Computed values

- intermetallic Y₄Au₃Zn(110) surface in #123, 12.6 Å thin film: r²SCAN+SOC density of states within about 0.2 eV of the Fermi energy 0.689 states/eV per atom
- KSrBr3 in Cmcm: GGA-PBEsol ΔH_f -2.1 eV atom⁻¹
- intermetallic PdIn₂(111) surface in #225, 18.3 Å thin film: r²SCAN average nearest-neighbor distance 2.758 Å, slab thickness d between the centres of the outermost atoms 16.47 Å, smallest interatomic separation 2.748 Å
- cesium rubidium thallium chloride (Cs₃RbTl₂Cl₁₀) in #25: HSE ΔH_f -1.5 eV atom⁻¹
- intermetallic NbIrNiZn in #119, Cu-for-Ni substitution, substituted fraction x = 1/8: r²SCAN lattice constant a 3.912 Å, unit cell dimension c 7.302 Å, ⟨d⟩ from the doped site to its 12 NNs 2.719 Å, relative change in volume per atom 0.407 %
- InGa₄As₂Sb₃(112̄0) surface in #160, 8.5 Å thin film: GGA-PBEsol CBM depth below vacuum 4.0 eV
- silver nickel gallium fluoride (AgNi₂GaF₈) in #65: SevenNet-0 (machine-learned potential) wavenumber of the lowest-lying optical phonon at the Brillouin zone centre (negative if imaginary) 56.74 cm-1
- HfNi6Zn in P-6m2: GGA-PBEsol atomic volume 12 Å³ per atom
- YGe3 in Cmcm, (110) surface, 7.8 Å film: r²SCAN density of states within about 0.2 eV of the Fermi energy 0.527 states/eV per atom
- bridgmanite (MgSiO₃) in #62, Hf-for-Mg substitution, substituted fraction x = 1/8: HSE (remark: doubtful: it includes the strain energy of another functional's geometry) substitution energy E_sub 5.8 eV
- Be₅Zn₅S₈Te₂ in #8, Au-for-Zn substitution (site 3 of 5), substituted fraction x = 1/10: PET-OMat-S (machine-learned potential) substitution energy E_sub 1.9 eV
- intermetallic Ca₃Ir₂Ga in #167, Li-for-Ga substitution, substituted fraction x = 1/4: rev-vdW-DF2 density of states within about 0.4 eV of the Fermi energy 0.490 states/eV per atom